gas-phase reaction of Rh(hfac)(CO)$_{2}$ with HI giving RhI(CO)$_{2}$ and hexafluoroacetylacetone (enol form), Hhfac: hexafluoroacetylacetone (enol), hfac: hexafluoroacetylacetonate / ωB97X-D3(BJ) / reacting Rh-O bond length in reactant 1 2.05 Å / Mayer bond order of the reacting Rh-O bond in the first reactant 0.74 / q(Rh) (Hirshfeld, reactant 1) 0.25 e / reacting H-I bond distance in reactant 2 1.61 Å / second-reactant Mayer bond order for the H–I bond that undergoes reaction 0.99
the product complex of the gas-phase protolysis Rh(C2H4)2(acac) + HBr → Rh(C2H4)2Br + Hacac, singlet; Hacac: acetylacetone (enol), acac: acetylacetonate / ωB97X-D3(BJ) / Rh–O distance (bond broken in the reaction) 2.14 Å / MBO of the Rh–O bond that breaks in the reaction 0.17 / H–Br distance (bond broken in the reaction) 4.17 Å / MBO of the H–Br bond that breaks in the reaction 0.00 / Rh–Br separation for the bond created by the reaction 2.47 Å / rhodium-bromine bond order from Mayer analysis for the bond that the reaction forms 0.74
gas-phase ligand-exchange reaction Rh(hfac)(CO)$_{2}$ + AlH(CH$_{3}$)$_{2}$ → RhH(CO)$_{2}$ + Al(hfac)(CH$_{3}$)$_{2}$, hfac: hexafluoroacetylacetonate / ωB97X-D3(BJ) / reacting Rh-O bond length in reactant 1 2.05 Å / Mayer bond order of the reacting Rh-O bond in the first reactant 0.74 / q(Rh) (Hirshfeld, reactant 1) 0.25 e / reacting Al-H bond distance in reactant 2 1.59 Å / second-reactant Mayer bond order for the Al–H bond that undergoes reaction 0.94 / Hirshfeld charge of the aluminum atom in the second reactant 0.55 e